DFT results

compound & symmetry & case & functional & result \\
\hline
Pt$_4$S & P$\bar{4}$2$_1$c & - & GGA-PBEsol & volume 15 Å³ per atom \\
LaCu2BiS4 & P2/m & - & r²SCAN & mean distance from the Cu site to its 6 nearest neighbours 2.700 Å \\
LaAu$_4$Al$_3$ & P4/mmm & - & GGA-PBEsol & lowest optical phonon at the zone centre (negative if imaginary) 37.82 cm⁻¹ \\
Nb$_4$HgAlC$_2$ & P$\bar{6}$m2 & - & optB88-vdW & density of states within about 0.2 eV of the Fermi level 0.405 states/eV per atom \\
CsLi$_2$I$_3$ & P$\bar{4}$m2 & - & r²SCAN & bulk modulus 14 GPa \\
Ta$_3$Ni$_2$ & I4/mmm & - & PBEsol+DMFT & largest lasting moment of a d shell in the paramagnet 0.037 μB; largest instantaneous moment of a d shell 1.043 μB; mass enhancement of the quasiparticles 1.080 \\
SbOI & P4/nmm & - & mTASK & onset of strong absorption (10 per μm) 3.185 eV; reflectance at 589 nm 22.24 %; refractive index at 589 nm 2.785; extinction coefficient at 589 nm 0.000; refractive index at 193 nm 1.729; extinction coefficient at 193 nm 2.139 \\
AgC2N3 & Cmcm & +2% uniaxial strain along [001] & r²SCAN & energy relative to the unstrained cell 0.640 meV/atom; uniaxial stress, positive in tension 0.767 GPa \\